First-principles data

Calculations on Zr6Ni2Si5Ge (P1) (middle pair) with CHGNet 0.3.0 (machine-learned potential) (remark: doubtful: the cells may differ in a second way, such as a distortion that only some of them made, so their differences needn't come from the stated change) yield a pair interaction energy E_int (negative values indicate attraction) of 0.139 eV. With DFT (r2SCAN), we obtain for Ni4 Pd1 Sc1 (F-43m) an atomic volume of 12.6 Å3/atom.